Calculated properties

| formula | space group | case | functional | result |
|---|---|---|---|---|
| NiPt2Ag5 | Cmmm | - | r2SCAN | DOS within ~0.4 eV of EF 0.496 states/eV per atom; spin polarization ratio near the Fermi energy -42.40 %; modulus of rigidity (Hill average) 33.16 GPa; polycrystalline Young's modulus (Hill) 92.18 GPa; largest single-site spin moment (m_max) 0.884 Bohr magnetons; formation energy referenced to the Cmmm phases of Pt3Ag5 and Ni3Ag5 -41.11 meV/atom |
| Ba8Sr2Ca | P-1 | neutral barium vacancy (VBa) (next to 7 Ba and 1 Sr), periodic cell with 33 atoms | r2SCAN | DOS within ~0.4 eV of EF 1.513 states/eV per atom |
| Cu4Zn3 | I4/mmm | neutral antisite copper on the zinc sublattice (CuZn) (next to 10 Cu and 4 Zn), periodic cell with 35 atoms | rMS-RPBEl | DOS within ~0.4 eV of EF 0.275 states/eV per atom |
| Ti3AlC | Pm-3m | Zr substituting for Ti, 1 in 24 | r2SCAN+D3(BJ)-ATM+SOC | DOS within ~0.4 eV of EF 0.629 states/eV per atom |
| ScZrRuCo | F-43m | substitutional palladium impurity at the cobalt site (PdCo), 1 out of 8 | BEEF-vdW | DOS within ~0.4 eV of EF 0.496 states/eV per atom; spin polarization ratio near the Fermi energy 21.41 %; net spin magnetic moment per cell 2.908 Bohr magnetons; largest single-site spin moment (m_max) 0.734 Bohr magnetons |
| Po4S5O3 | P-43m | - | LDA | DOS within ~0.4 eV of EF 0.203 states/eV per atom; largest normal-mode wavenumber at the simulation cell's Brillouin-zone center 313.4 cm-1 |
| Ca3PtZn3 | P-1 | Ag substituting for Pt, 1 in 4 | vdW-DF2 | DOS within ~0.4 eV of EF 0.645 states/eV per atom |
| Ga2Sn2Bi | I4/mmm | neutral gallium self-interstitial (Ga_i), periodic cell with 25 atoms | mBEEF | DOS within ~0.4 eV of EF 0.452 states/eV per atom |
| Sr3PdGa3 | P-1 | neutral hydrogen at an interstitial site (H_i), periodic cell with 28 atoms | HSE06 | DOS within ~0.4 eV of EF 0.544 states/eV per atom |
| CaYNi2As2 | P-3m1 | substitutional sodium impurity at the calcium site (NaCa), 1 out of 4 | HSE06 | DOS within ~0.4 eV of EF 0.288 states/eV per atom |
| V3Al | Pm-3n | substitutional niobium impurity at the aluminum site (Nb_Al), 1 out of 8 | r2SCAN | DOS within ~0.4 eV of EF 1.290 states/eV per atom |
| Ni5SiAs | P4/mmm | substitutional gallium impurity at the arsenic site (GaAs), 1 out of 4 | r2SCAN | DOS within ~0.4 eV of EF 0.412 states/eV per atom |